First-principles data

The (110) face of cesium hexachloroselenate(IV) (Cs2SeCl6) [Fm-3m, cubic] (10.9 Å thin film) was studied in HSE, where its electron affinity (EA) equals 3.58 eV.

Within optPBE-vdW, Sr4In2Au6Sn7Ge [I-42m, tetragonal] is found to have an average DOS within approximately ±0.4 eV of the Fermi level of 0.336 states/eV per atom.

Within SOGGA, the Mg2HgZn2Te5 (100) surface [Imm2, orthorhombic] (4.4 Å thin film) is found to have an electron affinity (EA) of 3.24 eV.

A substitutional platinum impurity at the silver site in AgNCO [P21/m, monoclinic] (1 out of 8) was studied in N12, where its cell spin magnetic moment equals 1 μ_B and its maximum local spin moment equals 0.412 μ_B.

Within PBEsol+D3(BJ), the ordered HgSe0.4Te0.6 (100) surface [I-4m2, tetragonal] (4.5 Å thin film) is found to have an ionization energy of 5.13 eV.

A substitutional germanium impurity at the silicon site (site 3 of 3) in Ca4Au5Si3 [Cm, monoclinic] (1 out of 9) was studied in HSE, where its average DOS within approximately ±0.4 eV of the Fermi level equals 0.252 states/eV per atom.

Within PBEsol+DMFT, a substitutional gold impurity at the cobalt site in VIrCoGa [F-43m, cubic] (1 out of 8) is found to have a maximum PM-phase persistent d-shell moment of 1.303 μ_B and a largest instantaneous d-electron local moment of 1.891 μ_B.

Within r²SCAN+rVV10, neutral antisite iron on the germanium sublattice (site 2 of 3) in Fe11Ge5 [Pm-3m, cubic] (supercell of 32 atoms, under germanium-rich conditions) (remark: doubtful: it includes the strain energy of another functional's geometry) is found to have a formation energy of 0.14 eV.

the V5Cr (100) surface [Cmmm, orthorhombic] (8.3 Å thin film) was studied in HSE, where its average DOS within approximately ±0.2 eV of the Fermi level equals 0.861 states/eV per atom.

half-Heusler NaCdAs was studied in HISS, where its computed band-gap energy equals 0.52 eV.

Within HSE, the MgCdSSe (010) surface [Cm, monoclinic] (8.3 Å thin film) is found to have an average distance from each atom to its closest neighbor of 2.465 Å, a z_max − z_min of the slab's atomic positions of 6.861 Å and a shortest nearest-neighbor distance of 2.360 Å.

Within r²SCAN, neutral antisite platinum on the zinc sublattice in Fe2Pt9Zn [P4/mmm, tetragonal] (48-atom supercell, referenced to the pure elements) is found to have a formation energy of 1.60 eV.

Within rev-vdW-DF2, the ZnGaBi (110) surface [F-43m, cubic] (13.9 Å thin film) (remark: doubtful: it includes the strain energy of another functional's geometry) is found to have a γ_surf of 0.46 J/m².

Within r²SCAN, the Cr2Pd2C (10-11) surface [R-3m, rhombohedral] (7.2 Å thin film) (remark: doubtful) is found to have a workfunction of 4.38 eV.

Within HSEsol, the (110) surface of Fr2Se [Fm-3m] (14.9 Å film) is found to have a computed band-gap energy of 1.82 eV.

Within HSE, a neutral gallium vacancy in TiNbGaC [P63mc, hexagonal] (32-atom supercell, referenced to the pure elements) (remark: doubtful: it includes the strain energy of another functional's geometry) is found to have a formation energy of 3.17 eV.